Simulation summary

Compound	System	Theory	Remark	⁷⁵As nuclear quadrupole coupling constant [MHz]	EFG asymmetry (Vxx − Vyy)/Vzz	Voronoi atomic spin population ρ [electrons]	Atomic s spin population ρs (PAW sphere) [electrons]	Local p-channel spin population (PAW-sphere projection) [electrons]	d contribution to the site's PAW-sphere spin magnetisation [electrons]
gallium arsenide	vacancy–H complex (V_As–Hᵢ), charge -1, spin 1/2, about C1 symmetry, nucleus: As with 4 Ga at 2.44 to 2.48 Å, 2.48 Å from the atom with the most spin	HSE06	this charge is never the stable one	20.1	0.88	0.058	0.006	0.022	0.002